{"compound": "La2Ni3PdAs4", "space_group": "C222", "method": "MS-PBEl", "N(E) within ~0.4 eV of EF [states/eV per atom]": 0.477}
{"compound": "trigonal C8 Mo2 Ti3 Zr3", "space_group": "#156", "method": "PET-OMAD-S (machine-learned potential)", "bulk modulus [GPa]": 166}
{"compound": "hexagonal Al2 C1 N2 O2", "space_group": "#194", "method": "r²SCAN", "lowest q = 0 optical phonon frequency ν_opt (minus sign if imaginary) [cm⁻¹]": 17.71, "average ε∞": 3.233, "long-wavelength index of refraction (isotropic average)": 1.798, "birefringence Δn (ne − no)": 0.211}
{"compound": "orthorhombic Eu2 Ge1 Mg2 Si1", "space_group": "#26", "method": "PBEsol", "net magnetization [μB per atom]": 2.33}